Crystal; Symmetry; Case; Theory; Remark; Surface energy [J/m2]
Y2ScCu3; P4/mmm; (101) surface, 6.4 Å film; DFT-PBEsol; -; 1.53
NbV₅W₄; P4/mmm, #123; (1 1 0)-oriented surface, 8.6-Å-thick slab; DFT (LDA); doubtful: it includes the strain energy of another functional's geometry; 3.10
full-Heusler HfPd₂Sn; -; (1 1 0)-oriented surface, 9.2-Å-thick slab; r2SCAN+SOC; doubtful: it includes the strain energy of another functional's geometry; 1.37
LaYBC₂; I4mm, #107; (1 0 0)-oriented surface, 11.2-Å-thick slab; HSE12; doubtful: it includes the strain energy of another functional's geometry; 1.40
MgRhSi₂; Cmcm, #63; (0 1 0)-oriented surface, 4.5-Å-thick slab; hybrid DFT (HSE06); doubtful: it includes the strain energy of another functional's geometry; 1.41
La₂Cu₂O₅; Pbam, #55; (1 0 0)-oriented surface, 8.1-Å-thick slab; DFT (r2SCAN); -; 1.65
Ag2CuSnSe4; I-4; (100) surface, 5.9 Å film; HSEsol; doubtful: it includes the strain energy of another functional's geometry; 0.44
PuCl3; P63/m; (0001) surface, 6.2 Å film; LDA+U; -; 0.37
ordered AlP₀.₄Sb₀.₆; R3m, #160; (112̄0)-oriented surface, 6.2-Å-thick slab; hybrid DFT (HSE06); -; 0.67
Hf₂IrSi₂; P4/mbm, #127; (1 0 0)-oriented surface, 12.4-Å-thick slab; hybrid DFT (HSE06); doubtful: it includes the strain energy of another functional's geometry; 2.21
Ti₄Mo₃; Cm, #8; (0 1 0)-oriented surface, 6.3-Å-thick slab; hybrid DFT (HSE06); doubtful: it includes the strain energy of another functional's geometry; 2.59
CoPt₂; Cmcm, #63; (0 0 1)-oriented surface, 9.5-Å-thick slab; optPBE-vdW; doubtful: it includes the strain energy of another functional's geometry; 2.14